Simulation summary

compound & system & method & remark & thermodynamic energy threshold E$_{thr}$ at 0 K [eV] \\
\hline
the gas-phase dissociative electron attachment e⁻ + CH3CF2CH3 → CH3CFCH3⁻ + F & parent molecule: 2,2-difluoropropane & ωB97M-V//ωB97X-D3(BJ) & not checked against measurements & 5.08 \\